Simulation summary

With r²SCAN+rVV10, we obtain for Be₅PoTe₄ (#82) a magnetic moment of 0.00 μB per atom.
Calculations on Ga₂SiPo (#122) with r²SCAN+rVV10 yield a magnetic moment of 0.00 μB per atom.